the study of doping limits (r2SCAN+rVV10, against HSE06's band edges) predicts that K2HgSnTe4 [I-42m] has a depth of the n-type pinning level below the bottom of the conduction band of -0.51 eV. the study of doping limits (r2SCAN, against HSE06's band edges) predicts that Rb<sub>4</sub>In<sub>2</sub>S<sub>5</sub> [P-1, #2] has a depth of the n-type pinning level below the bottom of the conduction band of 0.45 eV and a p-type dopability limit above the valence band edge of 0.89 eV. the study of doping limits (r2SCAN+rVV10, against HSE06's band edges) gives MoSeS [P-3m1] a depth of the n-type pinning level below the bottom of the conduction band of -0.92 eV and a p-type dopability limit above the valence band edge of -0.99 eV. the study of doping limits (r2SCAN, against HSE06's band edges) gives chalcopyrite ZnGeAs<sub>2</sub> a depth of the n-type pinning level below the bottom of the conduction band of 0.05 eV, a p-type dopability limit above the valence band edge of -0.39 eV and a lower of the two doping limits, each measured into the gap from its band edge of -0.39 eV.